Simulation summary

A Ga atom (bonded to 5 O; 2.81 Å from the defect) at interstitial H (charge +1; as a hydroxyl; nearest metals In at 2.6 Å, In at 2.7 Å, In at 2.8 Å, Ga at 2.8 Å and Zn at 2.9 Å) in amorphous InGaZnO4 (cooled at 270 K/ps) was studied in DFT (r2SCAN) (remark: not checked against measurements; a learned potential made the glass; includes a lasting rearrangement of the glass; without the cell's charged background, about 0.2 eV higher per unit of positive charge; with the core hole its sign may differ), where its Ga 1s binding energy shift without final-state effects, relative to the Ga average in the defect-free film equals 0.15 eV and its initial-state contribution to the Ga 1s binding energy shift, referenced to the same atom with no defect present equals 0.10 eV.
gaseous Mo(CO)4(N2) (name: tetracarbonyl(dinitrogen)molybdenum) was studied in binary-encounter-Bethe (BEB) theory on Hartree-Fock orbitals with an ωB97M-V threshold (remark: not checked against measurements; its ionization threshold is unsure; Hartree-Fock's electronic state may differ from DFT's), where its total electron-impact ionization cross section at 50 eV equals 16.3 Å², its total electron-impact ionization cross section at 70 eV equals 18.1 Å², its total electron-impact ionization cross section at 100 eV equals 18.3 Å², its total electron-impact ionization cross section at 200 eV equals 15.5 Å², its total electron-impact ionization cross section at 500 eV equals 9.59 Å² and its total electron-impact ionization cross section at 1000 eV equals 5.95 Å².